crystal & symmetry & case & theory & remark & result \\
\hline
thermal ALD, film: NbSi₂, starting surface: NbSi₂(101̄2), Si-terminated, pulse sequence: NbCl₅, SiH₃N(CH₃)₂ & - & doses: 10 Pa for 2 s then 100 Pa for 10 s, with 5 s purges & a mean-field microkinetic model on r2SCAN+rVV10//rev-vdW-DF2 (worse than guessing on published processes) & this model missed its lab check; some by-products' volatility is assumed; saturation is unsure, as dense layers rebuild the surface; no growth of NbSi2, with solid Si3N4 favoured; that may be false, as this functional puts deposition too far uphill; not yet steady & net Nb growth per cycle (100 °C) 0.00 atoms/nm²; net Si growth per cycle (100 °C) -0.021 atoms/nm² \\
gas-phase dissociative electron attachment e⁻ + SnH3(SiMe3) → SnH3 + SiMe3⁻ & - & - & PBE0-D3(BJ)//ωB97X-D3(BJ) & not checked against measurements & thermochemical threshold energy at 0 K 2.16 eV \\
the reaction CCH2CH2CCCHCHC* → CCH2CH2C* + CCHCHC* on Ru(0001) & - & - & RPBE//rev-vdW-DF2 & not checked against measurements & reaction energy (each species adsorbed separately) -0.50 eV \\
NiCl₂(101̄4) carrying one additional NiCl₂ formula unit & - & reaction Ni(hfac)* + Cl* + Hhfac(g) → Ni(hfac)2* + HCl(g) at the added Ni atom (originally bonded to 4 Cl), 1.44 nm² slab cell & RPBE//r2SCAN+rVV10 & not checked against measurements; crowded by its periodic images & reaction energy of the ligand's uptake 0.57 eV \\
CH₂CNC(ads) on RuAl(100) with Al termination & - & - & r2SCAN+rVV10//rev-vdW-DF2 & the same calculation in rev-vdW-DF2 missed its lab check & formation energy (against CH4(g), NH3(g) and H2(g)) 6.09 eV \\
Cu & Fm3̄m & Pt substituting for Cu at an extrinsic stacking fault (ESF) on (111) & r2SCAN meta-GGA & this method missed its lab check & change in the fault energy per 1% of sites (estimated for a dilute random solution) 1.1 mJ/m² \\
pristine tungsten (110) substrate & - & C atom (in C6H5CoO; bonded to H, 2 C and Co; one of 5 alike) of the adsorbed product of the step CoCp(CO)2 → Co(C5H5)(CO)* + CO*, surface coverage 0.88 nm⁻² & r2SCAN ΔSCF on r2SCAN+rVV10 geometries & its lab check passed, but had no case like this; the product may have lower forms & core-level C 1s binding energy (from the Fermi level, calibrated to one measured line) 284.47 eV \\
[Bi(C₃H₄N₂)(OH)(H₂O)₄]²⁺ complex in water & - & pentagonal pyramidal, singlet, ligand bound by 1 ring N, protonated at ring N; ligand, in any protonation state: pyrazole & ωB97M-V/SMD//B3LYP-D4 with no outer waters & - & HOMO energy -10.012 eV; LUMO energy (may be a diffuse state) 0.481 eV; continuum solvation energy -856.2 kJ/mol; dipole moment (about the center of mass) 5.65 D \\